Sc6TcPd5 [Cmmm], (132) surface / r2SCAN / surface energy 1.47 J/m2